Simulation summary

r²SCAN+U run on Co₂Ba₂ClF₇ (space group P2₁/m, #11) finished: number of 2p electrons per fluorine atom in filled states = 5.8, DOS-weighted average of E − E_VBM over occupied F 2p states = -3.57 eV
r²SCAN run on Al₂Ga₂Yb (space group I4/mmm, #139) finished: real part of the relative permittivity at 633 nm = 6.2, dielectric loss factor ε″ at 633 nm wavelength = 24
r²SCAN run on Mg₂K₂PoO₆ (space group C2/m, #12) finished: Mg quadrupolar coupling magnitude = 4.86 MHz, highest NQR transition frequency for Mg = 1.43 MHz, EFG tensor eigenvalue Vzz for Po = 9.97 ×10²¹ V/m², Po quadrupolar asymmetry parameter ηQ = 0.11
r²SCAN run on ZnNiFeTi (space group F-43m, #216) finished: interband contribution to ε2 at 0.5 eV = 110, interband contribution to ε2 at 0.75 eV = 49, interband contribution to ε2 at 1 eV = 37, interband contribution to ε2 at 1.25 eV = 28, interband contribution to ε2 at 1.5 eV = 22, interband contribution to ε2 at 2 eV = 23